Computed values

[r2SCAN] Ti3VN4 [Cmmm, No. 65], neutral vanadium-on-Ti antisite defect (site 1 of 2), cell size N_atoms = 32: mean outward shift of the defect site's first shell of neighbours = 0.006 Å, largest shift of a host atom = 0.134 Å